{"compound": "3C-SiC", "system": "Se(C) defect, net charge +1, 1 unpaired e⁻, 1E20 defects/cc, free-carrier scattering omitted", "method": "PBEsol (partly with r²SCAN force constants) + T-matrix and Boltzmann transport", "remark": "the same calculation in r2SCAN missed its lab check on dopants that give free carriers; the defect's scattering is probably a little low; leaves out scattering by the defect's spin or reorientation; may not be converged in the phonon mesh", "κL at 200 K [W/(m·K)]": 278, "κL at 400 K [W/(m·K)]": 155, "κL at 600 K [W/(m·K)]": 110}